Al3Se2 (aluminum selenide) in R-3m was studied in MS1, where its calculated band gap equals 0.00 eV. HNiOF in R3m (spins parallel) was studied in HSE06, where its magnetic moment equals 0.50 μB/atom. Within HSE06, SrMnNiGe2 (strontium manganese nickel germanide) in C2 (remark: doubtful: it includes the strain energy of another functional's geometry) is found to have an energy relative to the I-4m2 order of -11.45 meV/atom. Within PBEsol, Ga2SeS in P2/m (under uniaxial strain of +1% in the [010] direction) is found to have a hole mass (harmonic mean over directions) of 0.557 m_e, an energy relative to the unstrained cell of 0.493 meV/atom and a uniaxial stress, positive in tension of 0.779 GPa. Within PET-MAD-S 1.6 (machine-learned potential), Ba4RhAg3 in R-3m is found to have a volume of 31.4 Å³/atom. Within r2SCAN, Cs2GaH4F in P4/mmm (same cell size and shape as Cs2AlH4F) is found to have a calculated smallest direct gap of 2.128 eV. Sn6Pb2O (tin lead oxide) in P-3m1 was studied in PBEsol, where its volume equals 24.8 Å³/atom. Within PET-MAD-S 1.6 (machine-learned potential), CsHgTlCl6 (cesium mercury thallium chloride) in P312 (uniaxial strain ∥ [11-20]: +3%, transverse dimensions constant) is found to have an energy relative to the unstrained cell of 2.540 meV/atom and a uniaxial stress, positive in tension of 0.736 GPa. Within HSE06, VOCl2 in C2/m (on the lattice of NbOCl2) is found to have a calculated band gap of 1.40 eV. V5RuGe2 (vanadium ruthenium germanide) in P-4m2 was studied in r2SCAN, where its density of states within about 0.2 eV of the Fermi level equals 0.516 states/eV per atom. C3H20N4O10 in Fmm2 (under 1 GPa) was studied in PBEsol+D3, where its electron effective mass equals 0.65 m_e. CoTeBr in P3m1 (same cell size and shape as RhTeBr) was studied in LDA, where its elastic constant C33 equals 9.27 GPa, its elastic constant C44 equals 7.30 GPa and its Poisson's ratio (Hill average) equals 0.193. CaSn2S3 in I4/mmm was studied in LDA, where its volume equals 22.6 Å³/atom. LaLuK2F8 in P4/mmm was studied in SevenNet-0 (machine-learned potential), where its formation energy equals -3.68 eV/atom. TiBr2Cl in Amm2 (biaxial ε_∥ = +1%, (100) plane) was studied in r2SCAN+rVV10, where its calculated smallest direct gap equals 0.554 eV. Within PBEsol, FePtB2 (iron platinum boride) in Amm2 (same cell size and shape as FeCoB2) is found to have a mean distance to the nearest neighbour of 1.912 Å and a mean distance from the Pt site to its 7 nearest neighbours of 2.132 Å. Within PBEsol, the Ni-Ir-Co compound Ni6IrCo in P4/mmm is found to have a volume of 10.9 Å³/atom. C2H6N10S2 in P-1 was studied in HSE06+D3(BJ), where its calculated smallest direct gap equals 3.487 eV. Within SevenNet-l3i5 (machine-learned potential), the Mn-Co compound MnCo6 in C2/m is found to have a formation energy of 0.03 eV/atom. CrRuP (chromium ruthenium phosphide) in Pnma (biaxially strained by +2.4% in the (001) plane, cell otherwise fixed) was studied in r2SCAN, where its mean distance to the nearest neighbour equals 2.401 Å, its shortest distance from Cr to its first shell of neighbours equals 2.568 Å and its longest distance from Cr to its first shell of neighbours equals 3.339 Å. ZnAg2SnS4 (zinc silver tin sulfide) in I222 was studied in AM05, where its calculated smallest direct gap equals 0.901 eV. the Co-Pt compound CoPt3 in P4/nmm (same cell size and shape as CoMn3) was studied in BEEF-vdW (remark: doubtful), where its largest spin moment on one atom equals 1.018 μB. Measurements on unstrained CoPt3 (Cu3Au type, Pm-3m) find an ordered moment of 1.64 μB (for Co, atomically ordered). Within r2SCAN, Hf3Co6B3Si2Ge in Fmm2 (-2.25% biaxial strain in the (001) plane) is found to have a calculated band gap of 0.00 eV. Within SevenNet-0 (machine-learned potential), the Zr-Ga compound Zr3Ga in Pm-3m is found to have a shear modulus (Hill average) of 14.42 GPa, a Young's modulus (Hill average) of 41.30 GPa, an elastic constant C11 of 119.3 GPa, an elastic constant C12 of 92.49 GPa, an elastic constant C44 of 15.13 GPa and a Poisson's ratio (Hill average) of 0.432.